[B3LYP-D4/C-PCM with no outer waters] aqueous [Ni(NH3)4(H2O)2]³⁺, octahedral, doublet: r(O–H) for the most positive H = 0.972 angstrom, ZPVE = 551.7 kJ/mol, coordination number of nickel = 6
[TASK on r2SCAN geometries] Fd-3m diamond containing 5.5×10²¹ cm⁻³ of substitutional Sb (3.12% of all C sites), neutral dopants in a periodic supercell, undoped r2SCAN lattice parameters, without SOC (remark: not checked against measurements): doping-induced shift of the lowest VBM-derived level = -2.214 eV, spectral weight in the lowest-energy level arising from valence band edge splitting = 10 %, doping-induced shift of the second-lowest VBM-derived level = 0.270 eV, share of the valence-band-edge spectral weight in the second-lowest split level = 82 %
[PBE0-D3(BJ)//ωB97X-D3(BJ)] the gas-phase dissociative ionization e⁻ + Sc(vinyl)3 → Sc(vinyl)2 + C2H3⁺ + 2 e⁻ (remark: not checked against measurements): thermochemical threshold at 0 K = 12.17 eV
[harmonic transition-state theory on RPBE//rev-vdW-DF2] reaction Ni(Me-amd)2* → Ni(Me-amd)* + Me-amd* on Al/Ni-terminated NiAl(110) precovered with 1.8 CH3CH(CH2)CH3 per nm², 1.64 nm² cell, Me-amd: N,N'-dimethylacetamidinate (remark: may be too fast, as any rise to the separated fragments isn't counted): log10 of the forward rate constant in s⁻¹ at 200 °C = 7.2, log10 of the forward rate constant in s⁻¹ at 300 °C = 8.5, log10 of the forward rate constant in s⁻¹ at 400 °C = 9.4, log10 of the reactive uptake coefficient at 300 °C, excluding site blocking by the layer = -7.1
[LDA] monoclinic (P21/c) Hf0.5Zr0.5O2 with Se on 3.12% of the anion sites, stress-free, Hf16Zr16O62Se2 SQS supercell, one configuration (remark: not checked against measurements): ΔE relative to the polar Pca2_1 phase = -58.3 meV per formula unit
[r²SCAN] aminated monoclinic HfO2(001), with 3.8 bridging NH2 and 3.8 bridging OH per nm², then modified (added HF: 5.7 per nm²), recoil ejection of NH3 from the surface, kick along the outward normal to the group NH3 as a whole, which has no covalent bonds to the surface and whose N lies 0.73 Å below the highest atom, 1.06 nm² cell at 0 K (remark: not checked against measurements): energy required to fully detach neutral NH3 without re-optimisation of either fragment = 0.70 eV
[r²SCAN] amorphous 1:3:2 indium-gallium-zinc oxide, 11 O atoms (those within 4 Å of the defect) at interstitial H (charge -1; as H on metal; nearest metals In at 1.8 Å, In at 2.3 Å, Ga at 2.4 Å, Ga at 2.7 Å and Ga at 3.1 Å) (remark: not checked against measurements; a learned potential made the glass; usually not the lowest form at this charge; includes a lasting rearrangement of the glass; without the cell's charged background, about 0.2 eV higher per unit of positive charge): initial-state ⟨EB(defect) − EB(no defect)⟩ for the O 1s level of the same atoms = -0.05 eV
[r2SCAN+rVV10] (101) surface of α-cristobalite SiO2 with 4.9 Q³ silanols per nm², reaction O-GeMe3* + H → O-GeMe2* + CH4 (ligand's removal by a hydrogen atom; following O-H* + GeMe4 → O-GeMe3* + CH4; the grafted Ge is bonded to one O of the surface), lateral cell size 1.63 nm² (remark: not checked against measurements): pre-reaction adsorption energy (negative = energetically favorable) = -0.06 eV, overall reaction energy ΔE (isolated reactants → isolated products) = -1.16 eV, reaction energy ΔEr before product desorption, referenced to the separated reactants = -1.34 eV, energy of desorption of the volatile reaction product = 0.17 eV
[r2SCAN+rVV10] tetragonal (P42/nmc) HfO2 with Mg on 6.25% of the cation sites and Mo on 6.25% of the cation sites, stress-free, one quasi-random Hf28Mg2Mo2O64 cell (remark: the tetragonal cell is distorted, and is tetragonal only on average): mean Born effective charge on Mg atoms = 2.34 e, mean Born effective charge on Hf atoms = 5.26 e, mean Born effective charge on Mo atoms = 5.97 e, mean Born effective charge on O atoms = -2.56 e
[HSE06] germanium (Ge), pair made of a lattice vacancy and a F interstitial, at the measured lattice, charge -1, spin 1, about Cs symmetry, nucleus: Ge with 4 Ge at 2.45 Å, 2.45 Å from the atom with the most spin, mean of 2 alike (remark: the ground state is unsure; probably depends on the cell's size): atomic spin population (Voronoi partitioning) = 0.049 electrons, s-orbital spin population in the atom's PAW sphere = 0.003 electrons, l = 1 component of the spin population in the atom's PAW sphere = 0.019 electrons, integrated d spin density inside the atomic PAW sphere = 0.003 electrons
[HSE06 on r2SCAN geometries] 1.4×10²¹ cm⁻³ Be-doped GaAlAs2 (P-4m2 host, Al-site dopant fraction 12.5%), ordered alloy supercell, periodic charge-neutral doping, pristine r2SCAN lattice constants, SOC not included (remark: not checked against measurements): conduction valley offset ΔEΓ from the band edge (undoped host) = 0.049 eV, doping-induced shift of the Γ valley relative to the conduction band edge = 0.014 eV, conduction valley energy at k = 0.94·M (from Γ) relative to the CBM in the undoped host = 0.254 eV, change upon doping in the energy offset from the CBM of the conduction valley at fractional position 0.94 on the path from Γ to M = 0.028 eV
[DD-PBE0 on HSE06 geometries] gallium nitride (GaN), pair made of Al replacing Ga and Li replacing Ga, charge 0, spin 1, about C1 symmetry, nucleus: Ga with 4 N at 1.92 to 1.96 Å, 1.96 Å from the atom with the most spin (remark: the isotropic part lacks core polarization): Fermi contact term for ⁶⁹Ga = -45.1 MHz, ⁶⁹Ga anisotropic hyperfine parameter b (A∥ = a + 2b) = 1.16 MHz
[r2SCAN+rVV10] hydroxyl-covered (0001) face of alpha-Al2O3 with 15.3 bridged OH groups/nm², band of the bend of OH bonded to two Al and Hf (the lower in wavenumber of 2 such; one mode per cell) at the reacting site after the step O-H* + O-Hf(OH)3* → (O)2Hf(OH)2* + H2O (earlier: HfCl4 binds at O-H and loses Cl as HCl, then H2O replaces the grafted group's Cl with OH, releasing HCl (three times)), A_cell = 1.4 nm² (remark: not checked against measurements; the product may have lower forms): integrated IR absorption intensity per cell, polarised along the surface normal = 34 km/mol
[rev-vdW-DF2] cyclopentadienyl adsorbates on rhodium (100), lateral cell area: 1.82 nm² (remark: not checked against measurements): average formation energy per adsorbate at a coverage of 0.6 nm⁻², relative to gas-phase CH4 and H2 = 3.13 eV, average formation energy per adsorbate at a coverage of 1.1 nm⁻², relative to gas-phase CH4 and H2 = 3.15 eV, average formation energy per adsorbate at a coverage of 1.7 nm⁻², relative to gas-phase CH4 and H2 = 3.19 eV, average formation energy per adsorbate at a coverage of 2.2 nm⁻², relative to gas-phase CH4 and H2 = 3.23 eV, average formation energy per adsorbate at a coverage of 2.8 nm⁻², relative to gas-phase CH4 and H2 = 3.28 eV, average formation energy per adsorbate at a coverage of 3.3 nm⁻², relative to gas-phase CH4 and H2 = 3.78 eV
[r²SCAN] titanium monosilicide (TiSi) (space group Pnma), Li interstitial (remark: not checked against measurements): E_sol(Li) vs. bulk Li = 2.78 eV
[PBEsol] tungsten disilicide (WSi2), [001] step on the (110) surface, C11b structure, unreconstructed, monolayer step, from the vicinal (320) surface with 11.3 Å terraces (remark: the same calculation in r2SCAN+rVV10 missed its lab check): energy to form one repeat length of step edge = 1109 meV, ledge energy per unit length = 141.9 meV/Å
[optB88-vdW//rev-vdW-DF2] the reaction HCOOH* → CHOH* + O* on Ir(111) precovered with 1.2 (EtCp) per nm², 1.61 nm² cell (remark: not checked against measurements): ΔEr (each adsorbed species calculated separately) = 0.21 eV
[CCSD(T)//ωB97X-D3(BJ)] gaseous Mo(NCMe)2, name: bis(acetonitrile)molybdenum (remark: not checked against measurements): VIE = 7.57 eV, VEA = 0.91 eV, vertical detachment energy (VDE) of the anion = 1.93 eV
[rev-vdW-DF2] atomic H adsorbed on Ru(0001) precovered with 1.9 cod per nm², 1.59 nm² cell, cod: 1,5-cyclooctadiene (remark: this method missed its lab check on clean surfaces; the clean surface's cell may differ in width): change in adsorption energy relative to the clean surface (positive = weaker binding) = 0.12 eV
[r2SCAN+rVV10] Al at the coincidence interface of Mo(110) with two sheets of graphene, one solute per 1.12 nm² of interface, 16:22 surface-cell match, rotation angle 6.2°, graphene under -0.1% and -2.6% in-plane strain (remark: the same calculation in r2SCAN missed its lab check; an idealized interface, with no sites tried inside the graphene): Rice-Wang strengthening potency per solute atom for solute remaining on graphene after fracture (negative for an embrittler) = 4.04 eV, change in the ideal work of separation per unit area, solute on the graphene side of the fracture = 0.58 J/m²
[DD-PBE0 on HSE06 geometries] zinc-blende GaP (space group F-43m), Ti on Ga's site, charge 0, spin 1/2, about D2 symmetry, nucleus: P with 4 Ga at 2.35 to 2.36 Å, 5.97 Å from the atom with the most spin, mean of 4 alike (remark: the isotropic part lacks core polarization): ³¹P Fermi contact hyperfine constant = 4.48 MHz, b(³¹P) (A∥ = a + 2b) = 0.54 MHz
[binary-encounter-Bethe (BEB) theory on G0W0 levels//ωB97X-D3(BJ)] gaseous C2F5Br, name: bromopentafluoroethane (remark: not checked against measurements): total electron ionization cross section at 100 eV = 12.1 Å², total electron ionization cross section at 200 eV = 10.7 Å², total electron ionization cross section at 500 eV = 6.94 Å², total electron ionization cross section at 1000 eV = 4.38 Å²
[G0W0@ωB97X-D3(BJ)//ωB97X-D3(BJ)] gaseous SiMe3(OEt), name: ethoxytrimethylsilane: ionization energy of occupied level 1, counted from the highest, degenerate levels grouped = 10.1 eV, ionization energy of occupied level 2, counted from the highest, degenerate levels grouped = 10.7 eV, ionization energy of occupied level 3, counted from the highest, degenerate levels grouped = 11.5 eV, ionization energy of occupied level 4, counted from the highest, degenerate levels grouped = 11.5 eV, ionization energy of occupied level 5, counted from the highest, degenerate levels grouped = 13.3 eV, ionization energy of occupied level 6, counted from the highest, degenerate levels grouped = 13.6 eV
[r2SCAN+rVV10//rev-vdW-DF2] the reaction Ru(acac)2* → Ru(acac)* + acac* on Al-terminated RuAl(100) precovered with 7.4 Al per nm², 1.61 nm² cell, acac: acetylacetonate (remark: the same calculation in rev-vdW-DF2 missed its lab check on clean surfaces' barriers): activation energy (Ea) relative to the adsorbed reactant state = 0.45 eV
[HSE06 on r2SCAN geometries] amorphous In-Ga oxide (In:Ga = 3:1), Ga atom (bonded to 4 O; 3.90 Å from the defect) at an O vacancy holding two H (charge +2; as one H on metal and a hydroxyl; the missing O was bonded to 3 In and 1 Ga; nearest metals In at 2.1 Å, Ga at 2.2 Å, In at 2.2 Å, In at 2.5 Å and In at 3.4 Å) (remark: such values missed their lab check; a learned potential made the glass): ⁷¹Ga C_Q = -16.3 MHz
[LDA] GaN, layered hexagonal, buckling suppressed by constraint, cation-site dopants Mg (8.33%) and Ta (4.17%), stress-free, Ga42Mg4Ta2N48 SQS supercell, one configuration (remark: not checked against measurements): energy difference from the wurtzite phase, E − E_wurtzite = 384.0 meV per formula unit
[DD-PBE0 on HSE06 geometries] monoclinic ZrO2 (space group P21/c), Cl on O's site next to N on O's site, charge +3, spin 1/2, on the O site with 3 Zr at a mean 2.09 Å and the O site with 3 Zr at a mean 2.09 Å, about C1 symmetry, nucleus: O with 1 N at 1.37 Å and 3 Zr at 2.26 to 2.29 Å, 1.37 Å from the atom with the most spin: isotropic hyperfine parameter a for ¹⁷O = -12.5 MHz, electron–nuclear dipolar coupling constant T for ¹⁷O (A∥ = A_iso + 2T) = -24.3 MHz, quadrupolar coupling constant χ of oxygen-17 = -11.0 MHz, atomic spin population (Voronoi partitioning) = 0.135 electrons
[HSE06] boron nitride (BN) (space group F-43m), Nb replacing B: 0–0 transition energy for hole capture starting from charge state 0 = 3.37 eV, relaxation energy E_rel (hole capture, initial charge 0) = 0.46 eV, average phonon energy ⟨ħω⟩ for hole trapping at a defect of charge 0 = 129 meV, Huang–Rhys factor S (lower bound, hole capture, q = 0) = 3.5, classical barrier for nonradiative hole capture in charge state 0 = 4.62 eV, Eem (radiative h⁺ capture, initial charge 0) = 2.91 eV
[RPBE on r2SCAN+rVV10 geometries] ferroelectric orthorhombic (Pca2_1) ZrO2(111) sandwiched between short-circuited Au(111) electrodes, 6 cation monolayers, single-domain state, abrupt contacts to face-centred cubic Au strained onto the film, P defined relative to centrosymmetric cubic fluorite (remark: not checked against measurements; the electrode is strained by up to 6.8%; an electrode reconstructed): out-of-plane electric field in the film (negative when opposite to the polarization) = -1.9 MV/cm
[a mean-field microkinetic model on rev-vdW-DF2 (worse than guessing on published processes)] thermal ALD of MoSi2 on Si-terminated hexagonal MoSi2(10-11) from MoBr4, then SiH4, then H2, doses: 10 Pa for 2 s then 100 Pa for 10 s then 100 Pa for 10 s, with 5 s purges (remark: this model missed its lab check; growth from the precursor alone may be false; some by-products' volatility is assumed; saturation is unsure, as dense layers rebuild the surface; self-limited growth; the amount may depend on the film's assumed reach): net Mo growth per cycle at 200 °C = 6.6 atoms/nm², net Si growth per cycle at 200 °C = 13 atoms/nm², net Mo growth per cycle at 300 °C = 16 atoms/nm², net Si growth per cycle at 300 °C = 32 atoms/nm², net Mo growth per cycle at 400 °C = 18 atoms/nm², net Si growth per cycle at 400 °C = 35 atoms/nm²
[PW6B95-D3(BJ)//ωB97X-D3(BJ)] the gas-phase ligand exchange SnHCl3 + SiH4 → SnH2Cl2 + SiH3Cl (remark: not checked against measurements): enthalpy change from reactants to products at 298 K = -7.2 kJ/mol
[HSE06 ΔSCF] Al2O3-on-GaN heterostructure with (0001) substrate orientation, N atom (bonded to 3 Ga at 1.87 to 1.90 Å; 2.0 Å from the defect's centre; 4.1 Å into the GaN from the interface at the Ga face (0001) of GaN) at a Ga vacancy (charge +3; 3.4 Å into the GaN from the interface at the Ga face (0001) of GaN) in a stack (remark: atoms' shifts narrowly missed their lab check; one small model of the interface; the glass has partly ordered; includes a wider rearrangement of the stack; atoms move off their sites): N 1s core-level shift relative to the mean binding energy inside defect-free GaN = -0.76 eV